Simulation summary

Calculations on Mn$_{3}$Fe (space group Immm) with r²SCAN yield a density ρ of 7.28 g/cc, an energy above the convex hull of competing phases of 47 meV/atom, a cohesive energy per atom of 3.54 eV/atom and a DOS(E$_{F}$) of 0.75 per eV per atom.